Simulation summary

the gas-phase dissociation NbO(NH2) → Nb(NH2) + O by B2GP-PLYP-D3(BJ)//ωB97X-D3(BJ) (remark: not checked against measurements) → dissociation energy at 0 K 7.53 eV
the gas-phase dissociation InFCl → InCl + F by B2GP-PLYP-D3(BJ)//ωB97X-D3(BJ) (remark: not checked against measurements) → dissociation energy at 0 K 2.60 eV
BCl(NH3)(g) dissociating to BCl(g) and NH3(g) by B2GP-PLYP-D3(BJ)//ωB97X-D3(BJ) (remark: not checked against measurements) → dissociation energy at 0 K 0.22 eV
cleavage of the BH2–Br bond in gas-phase BH2Br by CCSD(T)//ωB97X-D3(BJ) (remark: not checked against measurements) → dissociation energy at 0 K 4.52 eV
gas-phase dissociation GeCl(OEt) → GeCl + OEt by CCSD(T)//ωB97X-D3(BJ) (remark: not checked against measurements; a structure keeps a stray imaginary mode) → dissociation energy at 0 K 4.01 eV
gas-phase dissociation ZrF2(NMe2) → ZrF(NMe2) + F by B2GP-PLYP-D3(BJ)//ωB97X-D3(BJ) (remark: not checked against measurements; a ground state's spin is unsure) → dissociation energy at 0 K 7.05 eV
gas-phase dissociation AlMe(OAc) → Al(OAc) + CH3 by PBE0-D3(BJ)//ωB97X-D3(BJ) (remark: not checked against measurements) → dissociation energy at 0 K 1.97 eV
the gas-phase dissociation PH(NH2) → PH + NH2 by PBE0-D3(BJ)//ωB97X-D3(BJ) (remark: not checked against measurements; a structure keeps a stray imaginary mode) → dissociation energy at 0 K 3.29 eV